Calculated properties

Crystal, Case, Method, Remark, Result
Ge–Si bond oxidation in Ge(SiH3)2F-SiH3 (SiGe cluster model) by aqueous H2O2, "stepwise oxidative pathway, 1 M etchant, 3 added explicit waters", ωB97M-V/C-PCM//B3LYP-D4, this method missed its lab check; ωB97M-V's barriers for Ge and SiGe are far above those from measured etch rates, "largest free energy barrier at 25 °C measured from the reactants or any preceding minimum 108.9 kJ mol⁻¹; log10 k (Eyring, per bond, k in s⁻¹, 25 °C, 1 M etchant) -6.3"
aqueous cleavage of the Ge-Cl bond of Ge(OH)3-Cl by H2O2 (keeping its O-O bond), "microsolvated by 3 extra waters, 1 mol/L etchant, associative route", ωB97M-V/C-PCM//B3LYP-D4, this method missed its lab check, "largest free energy barrier at 25 °C measured from the reactants or any preceding minimum 46.6 kJ mol⁻¹; log10 k (Eyring, per bond, k in s⁻¹, 25 °C, 1 M etchant) 4.6"
water attack on B(OH)2–OSi(OH)3 with B–O bond rupture in the aqueous phase (molecular model of borosilicate glass), "associative reaction in pure water with 3 more waters included explicitly, alternative to the lowest route found", LC-ωPBE-D3(BJ)/SMD//B3LYP-D4, this method missed its lab check, largest free energy barrier at 25 °C measured from the reactants or any preceding minimum 54.2 kJ mol⁻¹
aqueous cleavage of the Si-Si bond of SiH(OH)-SiH2 in the ring SiH(OH)(SiH2)3 (a cluster model of amorphous silicon) by OH⁻, "plus 3 explicit H2O, etchant conc. 1 M, proceeding directly with no adduct on a path other than the lowest found", r2SCAN-D4/SMD//B3LYP-D4, this method missed its lab check, largest free energy barrier at 25 °C measured from the reactants or any preceding minimum 58.1 kJ mol⁻¹
"aqueous cleavage of the Zn-O bond of Zn(OH)(H2O)2-OIn(OH)2(H2O) (a cluster model of an oxide of In, Ga, Zn or Sn, such as IGZO or ITO) by acid hydrolysis with H3O⁺", "3 extra explicit H2O, [etchant] = 1 M, hydrolysis pathway", PBE0-D3(BJ)/SMD//B3LYP-D4, "this method missed its lab check; the metal has fewer neighbors than in many solids, so may react far more easily than its film; the metal may hold too few waters; ωB97M-V's barriers on metals are below measured ones; forms with a further bridge, which can be much lower, were left out", "largest free energy barrier at 25 °C measured from the reactants or any preceding minimum 26.8 kJ mol⁻¹; log10 k (Eyring, per bond, k in s⁻¹, 25 °C, 1 M etchant) 8.1"
In–N bond oxidation in In(OH)2(H2O)-NH2 (InN cluster model) by aqueous Br2, "stepwise oxidative pathway, 1 M etchant, 3 added explicit waters", ωB97M-V/SMD//B3LYP-D4, "this method missed its lab check; rough, as its top isn't a saddle; the metal has fewer neighbors than in many solids, so may react far more easily than its film; the metal may hold too few waters; ωB97M-V's barriers on metals are below measured ones", "largest free energy barrier at 25 °C measured from the reactants or any preceding minimum 65.7 kJ mol⁻¹; log10 k (Eyring, per bond, k in s⁻¹, 25 °C, 1 M etchant) 1.3"
OH⁻ attack on Si(SiH3)F2-H (a cluster representing silicon) with Si–H cleavage in water, "microsolvated by 3 extra waters, 1 mol/L etchant, associative route", PBE0-D3(BJ)/SMD//B3LYP-D4, this method missed its lab check, "largest free energy barrier at 25 °C measured from the reactants or any preceding minimum 62.6 kJ mol⁻¹; log10 k (Eyring, per bond, k in s⁻¹, 25 °C, 1 M etchant) 1.8"
the aqueous cleavage of the Si-N bond of Si(NH2)3-NH2 (a cluster model of silicon nitride) by F⁻ with NH4⁺, "3 further explicit waters, etchant at 1 mol/L, its parts already together, an alternative to the lowest path found, associative path", ωB97M-V/C-PCM//B3LYP-D4, this method missed its lab check; ωB97M-V's Si-N barriers are far below those from measured etch rates, largest free energy barrier at 25 °C measured from the reactants or any preceding minimum 54.4 kJ mol⁻¹
HF-mediated Si–O bond scission in the SiO2 model cluster Si(OH)F2-OSiH3 in water, "with 3 extra explicit water molecules and 1 M etchant, via an associative route other than the lowest route identified", r2SCAN-D4/SMD//B3LYP-D4, this method missed its lab check, largest free energy barrier at 25 °C measured from the reactants or any preceding minimum 29.5 kJ mol⁻¹
the aqueous cleavage of the Si-N bond of Si(NHSiH3)2F-NHSiH3 (a cluster model of silicon nitride) by water, "3 further explicit waters, in pure water, associative path", ωB97M-V/C-PCM//B3LYP-D4, this method missed its lab check; ωB97M-V's Si-N barriers are far below those from measured etch rates, largest free energy barrier at 25 °C measured from the reactants or any preceding minimum 76.4 kJ mol⁻¹; log10 of the Eyring rate constant per bond (s⁻¹) in pure water at 25 °C -0.6
the aqueous oxidation of the Si-Si bond of SiH2(OH)-SiH2CH3 (a cluster model of carbon-doped silicon) by H2O2, "3 further explicit waters, etchant at 1 mol/L, multistep oxidation", PBE0-D3(BJ)/SMD//B3LYP-D4, this method missed its lab check, "largest free energy barrier at 25 °C measured from the reactants or any preceding minimum 97.8 kJ mol⁻¹; log10 k (Eyring, per bond, k in s⁻¹, 25 °C, 1 M etchant) -4.3"
"Si(NH2)2(OH)-NH2 + H3O⁺ acid hydrolysis reaction in water (Si–N cleavage, silicon nitride cluster model)", "microsolvated by 3 extra waters, 1 mol/L etchant, associative route", ωB97M-V/SMD//B3LYP-D4, this method missed its lab check; ωB97M-V's Si-N barriers are far below those from measured etch rates, "largest free energy barrier at 25 °C measured from the reactants or any preceding minimum 33.5 kJ mol⁻¹; log10 k (Eyring, per bond, k in s⁻¹, 25 °C, 1 M etchant) 6.9"
Ti-O bond breaking by HF2⁻(aq) in TiO2 modeled as a TiF3-OTi(OH)3 cluster, "plus 3 explicit H2O, etchant conc. 1 M, route beginning with attachment of the incoming group to the metal", r2SCAN-D4/SMD//B3LYP-D4, "this method missed its lab check; the metal has fewer neighbors than in many solids, so may react far more easily than its film; the metal may hold too few waters; ωB97M-V's barriers on metals are below measured ones; forms with a further bridge, which can be much lower, were left out", "largest free energy barrier at 25 °C measured from the reactants or any preceding minimum 40.7 kJ mol⁻¹; log10 k (Eyring, per bond, k in s⁻¹, 25 °C, 1 M etchant) 5.7"
the aqueous cleavage of the Ti-O bond of Ti(OH)3-OTi(OH)3 (a cluster model of TiO2) by HCl, "3 further explicit waters, etchant at 1 mol/L, its parts already together, a path on which the metal first binds the new group", r2SCAN-D4/SMD//B3LYP-D4, "this method missed its lab check; the metal has fewer neighbors than in many solids, so may react far more easily than its film; the metal may hold too few waters; ωB97M-V's barriers on metals are below measured ones; forms with a further bridge, which can be much lower, were left out", largest free energy barrier at 25 °C measured from the reactants or any preceding minimum 52.8 kJ mol⁻¹; log10(k_Eyring/s⁻¹) per bond at 25 °C with 1 mol/L pre-associated etchant 3.5
"aqueous SiF3-OSi(OH)F2 + HF + H3O⁺ reaction (Si–O cleavage, SiO2 cluster model)", "associative route in 1 M pre-associated etchant with 3 extra explicit solvent waters, an alternative to the lowest-lying route located", r2SCAN-D4/SMD//B3LYP-D4, this method missed its lab check, largest free energy barrier at 25 °C measured from the reactants or any preceding minimum 37.1 kJ mol⁻¹
wet-etch step in which aqueous H2O2 breaks the Si-O bond of the SiO2 cluster model Si(OH)F2-OSiH3 while keeping its own O-O bond, "microsolvated by 3 extra waters, 1 mol/L etchant, associative route", LC-ωPBE-D3(BJ)/SMD//B3LYP-D4, this method missed its lab check, "largest free energy barrier at 25 °C measured from the reactants or any preceding minimum 75.1 kJ mol⁻¹; log10 k (Eyring, per bond, k in s⁻¹, 25 °C, 1 M etchant) -0.4"
the aqueous cleavage of the Si-O bond of Si(OH)2F-OSiH3 (a cluster model of SiO2) by H3PO4, "3 further explicit waters, etchant at 1 mol/L, associative path", ωB97M-V/C-PCM//B3LYP-D4, this method missed its lab check, "largest free energy barrier at 25 °C measured from the reactants or any preceding minimum 73.3 kJ mol⁻¹; log10 k (Eyring, per bond, k in s⁻¹, 25 °C, 1 M etchant) 0.0"
oxidation of Si(SiH3)2(OH)-SiH3 (a cluster analogue of silicon) at its Si-Si linkage by H2O2 plus NH3 in aqueous media, stepwise oxidation by 1 molar preassociated etchant with 3 added explicit waters, PBE0-D3(BJ)/SMD//B3LYP-D4, this method missed its lab check, largest free energy barrier at 25 °C measured from the reactants or any preceding minimum 56.9 kJ mol⁻¹; log10(k_Eyring/s⁻¹) per bond at 25 °C with 1 mol/L pre-associated etchant 2.8
"aqueous cleavage of the Si-O bond of Si(OH)-O at a corner of the prism Si6O9, on the edge between its two triangles, whose other corners bear H (a cluster model of SiO2) by HF", "with 3 extra explicit water molecules and 1 M etchant, via an associative route other than the lowest route identified", r2SCAN-D4/SMD//B3LYP-D4, this method missed its lab check, largest free energy barrier at 25 °C measured from the reactants or any preceding minimum 55.3 kJ mol⁻¹
"SiH2(SiH3)-F + H2O (aqueous Si-F cleavage assisted by HF, cluster model of halogen-etched Si)", "microsolvated by 3 extra waters, 1 mol/L etchant, associative route", ωB97M-V/SMD//B3LYP-D4, this method missed its lab check, "largest free energy barrier at 25 °C measured from the reactants or any preceding minimum 59.1 kJ mol⁻¹; log10 k (Eyring, per bond, k in s⁻¹, 25 °C, 1 M etchant) 2.4; dilute-limit log k at 25 °C (k = second-order Eyring rate constant per bond in M⁻¹ s⁻¹) 2.4"
Si–C bond-breaking reaction of Si(OH)3-CH2SiH3 (a cluster modeling SiC or SiCO) with OH⁻ in water, "microsolvated by 2 extra waters, 1 mol/L etchant, associative route", PBE0-D3(BJ)/SMD//B3LYP-D4, this method missed its lab check, "largest free energy barrier at 25 °C measured from the reactants or any preceding minimum 101.6 kJ mol⁻¹; log10 k (Eyring, per bond, k in s⁻¹, 25 °C, 1 M etchant) -5.0"
Si-O bond-breaking step in wet etching of low-k SiCOH (modeled by the Si(CH3)2(OH)-OSiH3 cluster) by H3PO4 in water, "microsolvated by 3 additional H2O, c(etchant) = 1 mol/L, direct path without an adduct", r2SCAN-D4/SMD//B3LYP-D4, this method missed its lab check, "largest free energy barrier at 25 °C measured from the reactants or any preceding minimum 89.7 kJ mol⁻¹; log10 k (Eyring, per bond, k in s⁻¹, 25 °C, 1 M etchant) -2.9"
Si–Si oxidation in SiH2(OH)–SiH3 (Si cluster model) by CH3COOOH(aq), "stepwise oxidative pathway, 1 M etchant, 3 added explicit waters", PBE0-D3(BJ)/SMD//B3LYP-D4, this method missed its lab check, "largest free energy barrier at 25 °C measured from the reactants or any preceding minimum 74.0 kJ mol⁻¹; log10 k (Eyring, per bond, k in s⁻¹, 25 °C, 1 M etchant) -0.2"
"aq. HO2⁻ oxidation of Si(SiH3)2(OH)-SiH3 (Si-Si bond, Si cluster model)", "no further explicit waters, etchant at 1 mol/L, an alternative to the lowest path found, multistep oxidation", ωB97M-V/SMD//B3LYP-D4, "this method missed its lab check; rough, as a constrained structure stands in for a saddle; with so few waters the separated reactants lie too high, so the etchant seems too reactive", largest free energy barrier at 25 °C measured from the reactants or any preceding minimum 42.5 kJ mol⁻¹
aqueous cleavage of the Si-N bond of SiCl(OH)2-NHSiH3 (a cluster model of nitride with leftover Cl) by water, "in neat water with 3 additional explicit waters, associative route", PBE0-D3(BJ)/SMD//B3LYP-D4, this method missed its lab check; ωB97M-V's Si-N barriers are far below those from measured etch rates, largest free energy barrier at 25 °C measured from the reactants or any preceding minimum 53.7 kJ mol⁻¹; log10 of the Eyring rate constant per bond (s⁻¹) in pure water at 25 °C 3.4
hydrolytic cleavage of the Si-Si bond of SiH2(SiH3)-SiH3 in liquid water (cluster model for Si), "neat H₂O, 3 added explicit H₂O, direct route other than the lowest-lying one located, no intermediate adduct", DLPNO-CCSD(T)/CBS//B3LYP-D4 plus ωB97M-V/SMD solvation, this method missed its lab check, largest free energy barrier at 25 °C measured from the reactants or any preceding minimum 156.6 kJ mol⁻¹
"AlCl2(H2O)–AsH2 + H3O⁺(aq) (Al–As acid hydrolysis, AlAs cluster model)", "3 extra explicit H2O, [etchant] = 1 M, hydrolysis pathway", r2SCAN-D4/SMD//B3LYP-D4, "this method missed its lab check; the metal has fewer neighbors than in many solids, so may react far more easily than its film; the metal may hold too few waters; ωB97M-V's barriers on metals are below measured ones", "largest free energy barrier at 25 °C measured from the reactants or any preceding minimum 26.6 kJ mol⁻¹; log10 k (Eyring, per bond, k in s⁻¹, 25 °C, 1 M etchant) 8.1"
Si–N bond-breaking reaction between H2SO4 and Si(OH)3-NHSiH3 (silicon nitride in the cluster approximation) under aqueous conditions, "associative reaction path, 1 M etchant as a preformed complex, 3 added explicit waters", ωB97M-V/C-PCM//B3LYP-D4, this method missed its lab check; ωB97M-V's Si-N barriers are far below those from measured etch rates, largest free energy barrier at 25 °C measured from the reactants or any preceding minimum 29.7 kJ mol⁻¹; log10(k_Eyring/s⁻¹) per bond at 25 °C with 1 mol/L pre-associated etchant 7.6
the aqueous oxidation of the Si-H bond of Si(NH2)3-H (a cluster model of hydrogen-rich nitride or polysilazane) by peracetic acid, "3 further explicit waters, etchant at 1 mol/L, multistep oxidation", ωB97M-V/C-PCM//B3LYP-D4, "this method missed its lab check; probably overstates the barrier, as another protonated group would leave first", "largest free energy barrier at 25 °C measured from the reactants or any preceding minimum 56.4 kJ mol⁻¹; log10 k (Eyring, per bond, k in s⁻¹, 25 °C, 1 M etchant) 2.9"
F⁻-induced Si–Si bond scission in the silicon model cluster Si(SiH3)2(OH)–SiH3 in water, "1 further explicit water, etchant at 1 mol/L, associative path", r2SCAN-D4/SMD//B3LYP-D4, "this method missed its lab check; B3LYP-D4 and ωB97M-V disagree, so the saddle may be misplaced; with so few waters the separated reactants lie too high, so the etchant seems too reactive", "largest free energy barrier at 25 °C measured from the reactants or any preceding minimum 39.1 kJ mol⁻¹; log10 k (Eyring, per bond, k in s⁻¹, 25 °C, 1 M etchant) 5.9"
reaction in water in which HO2⁻ retains its O–O bond while cleaving the Al–O bond of an Al(OH)2(H2O)-OAl(OH)2(H2O) cluster used to model Al2O3, "plus 3 explicit H2O, etchant conc. 1 M, route beginning with attachment of the incoming group to the metal", r2SCAN-D4/SMD//B3LYP-D4, "this method missed its lab check; the metal has fewer neighbors than in many solids, so may react far more easily than its film; the metal may hold too few waters; ωB97M-V's barriers on metals are below measured ones; forms with a further bridge, which can be much lower, were left out", "largest free energy barrier at 25 °C measured from the reactants or any preceding minimum 46.6 kJ mol⁻¹; log10 k (Eyring, per bond, k in s⁻¹, 25 °C, 1 M etchant) 4.6"
wet-etch reaction in which aqueous H2F3⁻ breaks the Si-Si bond of silicon modeled as a Si(SiH3)2(OH)-SiH3 cluster, "with 3 extra explicit water molecules and 1 M etchant, via an associative route other than the lowest route identified", LC-ωPBE-D3(BJ)/SMD//B3LYP-D4, this method missed its lab check, largest free energy barrier at 25 °C measured from the reactants or any preceding minimum 110.7 kJ mol⁻¹